First-principles data

MACE-MPA-0 (machine-learned potential) gives monoclinic Ge₂Pd₃Si₂Zr (Pm, monoclinic) (remark: doubtful: it relaxed to a cell whose proportions differ from the given one's by over 8%) a lowest optical phonon at the zone centre (negative if imaginary) of 58.76 cm⁻¹.
PET-OMat-S (machine-learned potential) predicts that orthorhombic CoO₄PdZn (Imma, orthorhombic) has a lowest optical phonon at the zone centre (negative if imaginary) of 144.9 cm⁻¹.